Computed values

formula	symmetry	case	functional	result
trirutile nickel antimonate	-	temperature: 300	r2SCAN+U	r2SCAN+U BTE 4ph share of heat-carrying phonon scattering at T = 300 K 3.4 %; Λ50 (r2SCAN+U phonon BTE, 300 K) 103.8 nm
Pd4Li3Sb	I4/mmm	(101) surface	r2SCAN	E_surf 1.07 J m-2
BaNb8O14	Pbam	-	perturbation theory (r2SCAN)	electronic relative permittivity εel provided to AMSET 10.9
AlFeSr2PO3	P4/nmm	-	r2SCAN	volume per atom 14.2 A^3/atom